DFT results

Q: What does r²SCAN give for intermetallic NiRu3Ga4 [Pmmm]?
A: The energy of formation is -0.39 eV per atom.